Computed values

formula, space group, case, theory, remark, net magnetic moment μ [μB/atom], measured
MoCrSb4, "Cm, no. 8", +2.4% biaxial strain in the (001) plane, r2SCAN meta-GGA, -, 0.00, -
Ti2NbCu6Al3, "P4/mmm, no. 123", -1.5% biaxial strain in the (001) plane, r2SCAN meta-GGA, -, 0.16, -
EuCuTeF, P4/nmm, -, B3PW91, -, 1.75, -
MnAl3, "P4_2/mnm, no. 136", -0.8% biaxial strain in the (001) plane, MN15-L, -, 0.28, -
CaMoMnP2, "I-4m2, no. 119", on the lattice of CaCrMnP2, DFT (PBEsol), -, 0.46, -
Sr2Mn4Si3Ge, Amm2, -, HSE06 hybrid DFT, -, 1.40, -
Co2In, P63/mmc, -, r2SCAN meta-GGA, -, 1.10, -
CrMnGe, "P6_3/mmc, no. 194", -, DFT (PBEsol), doubtful, 0.28, -
CrTi5HfN7, "R3m, no. 160", -, r2SCAN meta-GGA, -, 0.17, -
CsNiF3, Pm-3m, -, TASK, not the ground state, 0.40, "CsNiF3 (phase not stated): saturation moment per atom = 0.12 μB (4.2 K, not the form ordering near 2.7 K)"
Fe2PdCo6, "C2/m, no. 12", -, r2SCAN meta-GGA, -, 1.90, -
Cu3Au-type PtNi3, -, +3.6% shear strain between [110] and [001], MVS, -, 0.73, "unstrained PtNi3 (Cu3Au type (L1_2), ordered, Pm-3m): saturation moment per atom = 0.38 μB (annealed, ordered; extrapolated to 0 K)"